Calculated properties

theta-Al$_{2}$O$_{3}$, $\mathrm{Br_{i}}$ migration, path: the lowest for long-range travel along one line, charge +1 by DFT (PBEsol) (remark: not checked against measurements) → ΔP$_{min}$, lowest principal value of the transition-state elastic dipole tensor less the orientational average of the ground-state one (P > 0 for expansion) -9.9 eV, intermediate principal value of the saddle-point elastic dipole tensor relative to the orientation-averaged ground state (positive = expansive) 5.0 eV, largest principal value of the saddle-point elastic dipole tensor relative to the orientationally averaged ground-state dipole tensor (positive for lattice expansion) 10.1 eV